Calculations on SbSe2 in C2/m with HSE06+D3 yield a theoretical electronic band gap of 1.2 eV.
With HSE12s, we obtain for monoclinic ordered TiSSe0.5Te0.5 in Pm a theoretical electronic band gap of 0.0 eV.
Calculations on monoclinic Ta2IrNi8 in C2/m (+1.5% biaxial strain in the (001) plane, other dimensions held) with r2SCAN yield a theoretical electronic band gap of 0.0 eV.
Calculations on tetragonal PtCoCu6 in P4/mmm with LDA yield a theoretical electronic band gap of 0.0 eV.
Calculations on RuCoNiCu2Al5 in Amm2 (-2.4% uniaxial strain along [001]) with HSE06 yield a theoretical electronic band gap of 0.0 eV.
With HSE06, we obtain for wollastonite-type CaGeO3 a theoretical electronic band gap of 5.4 eV.
Calculations on orthorhombic PtCo5Al6 in Cmmm (at 8 GPa) with r2SCAN yield a theoretical electronic band gap of 0.0 eV.
With DSH, we obtain for trigonal LaBiCu2O4 in P-3m1 (on the lattice of LaYCu2O4) a theoretical electronic band gap of 2.9 eV.
Calculations on rhombohedral InAl2C in R-3m with HSE06 yield a theoretical electronic band gap of 0.0 eV.
Calculations on orthorhombic MnGeSb2O8 in Cmmm with HSE06 (remark: not the ground state; doubtful) yield a theoretical electronic band gap of 0.5 eV.
Calculations on monoclinic LaYFe2CSi2 in Cm with HSE06 yield a theoretical electronic band gap of 0.0 eV.
With DD-r2SCANH, we obtain for trigonal C6H10O3 in P32 a theoretical electronic band gap of 9.0 eV.
Calculations on BaLi4Sb2 in R-3m with GW (G0W0 from r2SCAN) yield a theoretical electronic band gap of 1.3 eV.
With rVV10, we obtain for C6H7NO3 in P21/m (at 6 GPa) a theoretical electronic band gap of 2.6 eV.
With MVS, we obtain for monoclinic Co2Pt in C2/m (spins up-up-down-down) a theoretical electronic band gap of 0.0 eV.
With WC, we obtain for rhombohedral ordered Ba0.5Sr0.5Zn in R3m a theoretical electronic band gap of 0.0 eV.
Calculations on tetragonal ordered Mg0.25Cd0.25Zn0.5S in I-42m with r2SCANh yield a theoretical electronic band gap of 3.2 eV.
Calculations on cubic WSi in P213 (+4.5% uniaxial strain along [111], other dimensions held) with HSE06 yield a theoretical electronic band gap of 0.0 eV.
Calculations on cubic La3Ag3Sb4 in I-43d (on the lattice of La3Au3Sb4) with HSE06 yield a theoretical electronic band gap of 0.8 eV.
With HSE06, we obtain for orthorhombic Pb2SiO4 in Pnma (at 5 GPa) a theoretical electronic band gap of 4.2 eV.
With PBEsol+SOC, we obtain for rhombohedral Sc6UO12 in R-3 a theoretical electronic band gap of 1.8 eV.
Calculations on triclinic Zn5HgS6 in P1 (on the lattice of Zn5HgSe6) with PBEsol yield a theoretical electronic band gap of 1.1 eV.
With PBEsol, we obtain for rhombohedral ZnPb4S4Se in R3m (remark: doubtful: the gap is so narrow that the bands may be crossed or inverted) a theoretical electronic band gap of 0.1 eV.
With SCAN, we obtain for orthorhombic PbHgTe2 in Amm2 a theoretical electronic band gap of 0.0 eV.
With HSE06, we obtain for triclinic GaVSe4 in P-1 a theoretical electronic band gap of 0.0 eV.
Calculations on TiNb3CN3 in P3m1 (+1.6% biaxial strain in the (0001) plane) with HSE06 yield a theoretical electronic band gap of 0.0 eV.
With HISS+SOC, we obtain for Cu9In2Ge in P4/mmm (+1% biaxial strain in the (110) plane) a theoretical electronic band gap of 0.0 eV.
Calculations on monoclinic C6H6N2O5 in P21/c (at 1 GPa) with r2SCAN+D3(BJ) yield a theoretical electronic band gap of 2.8 eV.
With HSE06, we obtain for tetragonal MgTaOs2 in P4/mmm a theoretical electronic band gap of 0.0 eV.
With mBEEF, we obtain for ZrO2 in Pca21 (+1.5% shear strain between [010] and [100]) a theoretical electronic band gap of 4.5 eV. In the lab, unstrained ZrO2 (phase not stated) shows a band gap of 5.8 eV.
With r2SCAN+D3(BJ), we obtain for InGa7Se5S3 in P3m1 (-1.5% biaxial strain in the (0001) plane) a theoretical electronic band gap of 1.7 eV.
Calculations on LiNbO3-type ZnSnO3 in R3c (-0.75% biaxial strain in the (11-20) plane) with PBE0 yield a theoretical electronic band gap of 3.9 eV. Measurements on unstrained ZnSnO3 (R3c) find a band gap of 3.4 eV.